Simulation summary

Q: What does r2SCAN give for hexagonal GaAl₂B₃N₆ (P-6m2, no. 187)?
A: The electron effective mass is 0.86 m0.

Task: estimate the r2SCAN+rVV10 result for monoclinic WCr₃O₁₂ (Pm, no. 6).
Answer: electron effective mass 1.87 m0